Computed values

According to DFT (PBEsol), MgNOSc [P4/mmm, no. 123] has a calculated bandgap energy of 0.8 eV.
At the DFT (PBEsol) level, As2Ba [P21/m, no. 11] shows a calculated density of 5.745 g/cm3, a ⟨d_NN⟩ of 2.766 angstrom, a length of lattice vector a of 4.874 angstrom, a unit cell dimension b of 3.945 angstrom, a lattice parameter c of 8.754 angstrom and a β (conventional cell) of 99.54 °.
According to hybrid DFT (HSE06), V2MoCr [Immm] has a calculated bandgap energy of 0.0 eV.
At the hybrid DFT (HSE06) level, AlMnSi [Pnma, no. 62] shows a calculated bandgap energy of 2.0 eV.
According to DFT (PBEsol), AlPt2 [Cmc21, no. 36] has a bulk modulus B of 211 GPa.
At the r2SCAN+D3(BJ)-ATM level, CuGa3P2S2 [P-4m2, no. 115] shows a mean atomic volume of 19 A^3/atom.
At the HSE06+D3(BJ) level, MgSe4Y2 [R-3m, no. 166] shows a calculated bandgap energy of 2.3 eV.
At the PET-OMAD-S (machine-learned potential) level, ordered In0.5AlGa0.5NSb [Pm, no. 6] shows a Voigt–Reuss–Hill shear modulus of 32.85 GPa, an E_VRH of 86.90 GPa, a Poisson's ratio (Hill) of 0.323, an isotropic aggregate V_P of 4.799 km/s, a transverse sound velocity v_t of the polycrystalline aggregate of 2.456 km/s and an elastic Debye temperature θ_D of 304.7 K.